formula & symmetry & functional & wavelength of the reflectance dip [nm] & reflectance at the dip minimum [%] \\
\hline
hexagonal intermetallic YAgGa & P$\bar{6}$m2 & r2SCAN & 420 & 36 \\
tetragonal yttrium copper antimonide (Y$_5$Cu$_2$Sb) & I4/mcm & r2SCAN & 410 & 31 \\
tetragonal titanium nickel germanide (Ti$_5$Ni$_2$Ge) & I4/mcm & r2SCAN & 520 & 49 \\
NiRh7 & Fm-3m & r2SCAN & 400 & 73 \\